Computed values

* (0001) surface of β-Si₃N₄ with NH₂ and NH coverages of 6.0 and 6.0 nm⁻², C atom (in C13H17HfO; bonded to H, 2 C and Hf; one of 8 alike) of the adsorbed product of the step N-H* + Hf(MeCp)2Me(OMe) → N-Hf(MeCp)2(OMe)* + CH4, adsorption density 0.67 nm⁻²: r2SCAN ΔSCF on r2SCAN+rVV10 geometries (remark: its lab check passed, but had no case like this; the product may have lower forms) core-level C 1s binding energy (from the vacuum level of the adsorbate-free surface, calibrated to one measured line) 288.76 eV
* α-cristobalite SiO2(101) with 4.9 single silanols per nm², C atom (in C6H16HfN2; bonded to 2 H, N and C; one of 2 alike) of the adsorbed product of the step O-Hf(NEtMe)3* + H → O-Hf(NEtMe)2* + HNEtMe (earlier: Hf(NEtMe)4 binds at O-H and loses NEtMe as HNEtMe), coverage 0.61 per nm²: PBEsol ΔSCF on r2SCAN+rVV10 geometries (remark: its lab check passed, but had no case like this; the product may have lower forms) core-level C 1s binding energy (from the vacuum level of the adsorbate-free surface, calibrated to one measured line) 290.88 eV